DFT results

compound & space group & measured & functional & remark & result \\
\hline
BaNd2NiO5 & Immm & - & r2SCAN+U & 4f levels left out; 4f moments left out & pressure coefficient of the band gap dE_g/dP -34.0 meV/GPa; calculated dE_g/d ln V 4.46 eV; calculated logarithmic volume derivative of the minimum direct bandgap 4.44 eV; volume scaling exponent of the magnetic moment 0.04; incompressibility K 131 GPa \\
Cs$_{2}$NaCoF$_{6}$ & C2/m & - & r2SCAN+U & - & pressure coefficient of the band gap dE_g/dP 14.6 meV/GPa; calculated dE_g/d ln V -0.57 eV; calculated logarithmic volume derivative of the minimum direct bandgap -0.57 eV; volume scaling exponent of the magnetic moment 0.01; incompressibility K 39.2 GPa \\
Zn$_{2}$TaN$_{3}$ & Cmc2$_{1}$ & - & r2SCAN meta-GGA & - & pressure coefficient of the band gap dE_g/dP -10.1 meV/GPa; calculated dE_g/d ln V 1.59 eV; calculated logarithmic volume derivative of the minimum direct bandgap 1.56 eV; incompressibility K 157 GPa \\
C10H12CoNO7P & P-1 & - & r2SCAN+rVV10 & - & pressure coefficient of the band gap dE_g/dP -127 meV/GPa; calculated dE_g/d ln V 2.71 eV; calculated logarithmic volume derivative of the minimum direct bandgap 2.72 eV; volume scaling exponent of the magnetic moment 0.00; incompressibility K 21.4 GPa \\
ZnCN$_{2}$ & R$\bar{3}$m & - & r2SCAN meta-GGA & - & pressure coefficient of the band gap dE_g/dP -7.2 meV/GPa; calculated dE_g/d ln V 0.81 eV; calculated logarithmic volume derivative of the minimum direct bandgap -3.90 eV; incompressibility K 113 GPa \\
Co$_{2}$O$_{3}$F & Cmce & - & r2SCAN+U & - & pressure coefficient of the band gap dE_g/dP -9.8 meV/GPa; calculated dE_g/d ln V 1.87 eV; calculated logarithmic volume derivative of the minimum direct bandgap 4.43 eV; volume scaling exponent of the magnetic moment 0.37; incompressibility K 191 GPa \\
FeGe$_{2}$O$_{4}$ & Imma & - & r2SCAN+U & - & pressure coefficient of the band gap dE_g/dP 0.1 meV/GPa; calculated dE_g/d ln V -0.02 eV; calculated logarithmic volume derivative of the minimum direct bandgap 1.53 eV; volume scaling exponent of the magnetic moment 0.03; incompressibility K 133 GPa \\
BiAlO$_{3}$ & Pcca & - & r2SCAN meta-GGA & - & pressure coefficient of the band gap dE_g/dP -1.0 meV/GPa; calculated dE_g/d ln V 0.10 eV; calculated logarithmic volume derivative of the minimum direct bandgap -0.46 eV; incompressibility K 94.0 GPa \\
Gd$_{3}$Ga$_{5}$O$_{12}$ garnet & - & bulk modulus 171 GPa (garnet) & r2SCAN meta-GGA & - & pressure coefficient of the band gap dE_g/dP 35.0 meV/GPa; calculated dE_g/d ln V -6.08 eV; calculated logarithmic volume derivative of the minimum direct bandgap -6.08 eV; volume scaling exponent of the magnetic moment 0.02; incompressibility K 174 GPa \\
La$_{8}$O$_{8}$Te$_{3}$Se & P4/mmm & - & r2SCAN meta-GGA & - & pressure coefficient of the band gap dE_g/dP 27.8 meV/GPa; calculated dE_g/d ln V -2.00 eV; incompressibility K 71.8 GPa \\
BaCuCoF6 & C2 & - & r2SCAN+U & - & pressure coefficient of the band gap dE_g/dP -9.9 meV/GPa; calculated dE_g/d ln V 0.61 eV; calculated logarithmic volume derivative of the minimum direct bandgap 0.58 eV; volume scaling exponent of the magnetic moment 0.02; incompressibility K 61.5 GPa \\
CaNF & C2/m & - & r2SCAN meta-GGA & - & pressure coefficient of the band gap dE_g/dP -32.0 meV/GPa; calculated dE_g/d ln V 2.44 eV; calculated logarithmic volume derivative of the minimum direct bandgap 2.03 eV; volume scaling exponent of the magnetic moment 0.28; incompressibility K 76.1 GPa \\
C$_{5}$H$_{5}$ON$_{3}$ & P$\bar{1}$ & - & r2SCAN+rVV10 & - & pressure coefficient of the band gap dE_g/dP -130 meV/GPa; calculated dE_g/d ln V 1.89 eV; calculated logarithmic volume derivative of the minimum direct bandgap 1.62 eV; incompressibility K 14.6 GPa \\
VSbO4 & P21/c & - & r2SCAN meta-GGA & - & pressure coefficient of the band gap dE_g/dP -2.3 meV/GPa; calculated dE_g/d ln V 0.50 eV; calculated logarithmic volume derivative of the minimum direct bandgap 0.07 eV; volume scaling exponent of the magnetic moment 0.18; incompressibility K 216 GPa \\
SrLaMnWO$_{6}$ & I$\bar{4}$ & - & r2SCAN+U & - & pressure coefficient of the band gap dE_g/dP -18.1 meV/GPa; calculated dE_g/d ln V 2.62 eV; calculated logarithmic volume derivative of the minimum direct bandgap 2.62 eV; volume scaling exponent of the magnetic moment 0.20; incompressibility K 145 GPa \\
Sr$_{3}$EuCl$_{8}$ & I4/mmm & - & r2SCAN+rVV10 & - & pressure coefficient of the band gap dE_g/dP -69.3 meV/GPa; calculated dE_g/d ln V 2.79 eV; calculated logarithmic volume derivative of the minimum direct bandgap 2.63 eV; volume scaling exponent of the magnetic moment 0.00; incompressibility K 40.2 GPa \\